First-principles data

Calculations on interstitial O at the coincidence interface of tetragonal MoSi2(110) with Ti-terminated TiN(111) (minimum-energy interstitial site, 1 solute atom/0.71 nm², supercell matching 4:9 surface cells, rotation θ = 0.1°, ε(TiN) = 0.9%, 0.6%) with r²SCAN (remark: not checked against measurements; an idealized interface, with no sites tried inside the TiN) yield a ΔE for moving the solute from an interstitial site in bulk MoSi2 to the segregation site (negative = downhill) of -3.95 eV. With r²SCAN, we obtain for interstitial O at the metastable form of the coincidence interface of tetragonal MoSi2(110) with O-terminated α-quartz SiO2(0001) (most stable interstitial site, one solute atom per 1.59 nm², matched at 9:7 surface cells, rotated by 19°, SiO2 strained by 4.4% and 4%) (remark: not checked against measurements; an idealized interface, with no sites tried inside the SiO2; the partner has distorted; the clean interface may be only metastable; the host has moments that may be an artifact) a ΔE for moving the solute from an interstitial site in bulk MoSi2 to the segregation site (negative = downhill) of -5.34 eV. Calculations on interstitial C at the coincidence interface of tetragonal MoSi2(110) with N-terminated wurtzite AlN(000-1) (one solute atom per 0.71 nm², matched at 4:9 surface cells, rotated by 0.1°, AlN strained by -2.8% and -3.1%) with GGA-PBEsol (remark: not checked against measurements; an idealized interface, with no sites tried inside the AlN) yield a segregation energy at the most stable site, relative to an interstitial site in bulk MoSi2 (negative = favourable) of -3.37 eV. With GGA-PBEsol, we obtain for C occupying an interstitial site at the coincidence-site-lattice (CSL) interface of tetragonal MoSi2(110) and WC-structured TaN(0001) with Ta termination (Γ = 1/0.71 atoms/nm², 4:9 interface supercell, twisted by 0.1°, TaN lattice strained 2.8% and 2.5%) (remark: not checked against measurements; an idealized interface, with no sites tried inside the TaN) a segregation energy at the most stable site, relative to an interstitial site in bulk MoSi2 (negative = favourable) of -3.98 eV. With r²SCAN, we obtain for interstitial B at the (114)[1-10] symmetric tilt grain boundary in C11b MoSi2 (most stable interstitial site, one solute atom per 0.81 nm²) (remark: not checked against measurements) a ΔE for moving the solute from an interstitial site in bulk MoSi2 to the segregation site (negative = downhill) of -1.75 eV. Calculations on interstitial F at the coincidence interface of tetragonal MoSi2(110) with β-Si3N4(0001) (Γ = 1/0.53 atoms/nm², 3:1 interface supercell, twisted by 29.9°, Si3N4 lattice strained 3.1% and 2.8%) with r²SCAN (remark: not checked against measurements; an idealized interface, with no sites tried inside the Si3N4) yield a segregation energy at the most stable site, relative to an interstitial site in bulk MoSi2 (negative = favourable) of -5.20 eV. Calculations on interstitial H at the coincidence interface of tetragonal MoSi2(110) with Ti(0001) (one impurity atom per 0.71 nm² at the lowest-energy interstitial site, commensurate at 4:9 surface unit cells, relative rotation 0.1°, Ti slab under 2.8% and 2.5% strain) with r²SCAN (remark: not checked against measurements; an idealized interface, with no sites tried inside the Ti) yield a ΔE for moving the solute from an interstitial site in bulk MoSi2 to the segregation site (negative = downhill) of -1.94 eV. Calculations on interstitial O at the coincidence interface of tetragonal MoSi2(110) with two sheets of graphene (0.71 nm² per solute atom, 4:13 coincidence of surface unit cells, 13.9° in-plane rotation, strain in graphene of 2.1% and 1.8%) with RPBE+D4 (remark: not checked against measurements; an idealized interface, with no sites tried inside the graphene) yield a segregation energy at the most stable site, relative to an interstitial site in bulk MoSi2 (negative = favourable) of -4.45 eV.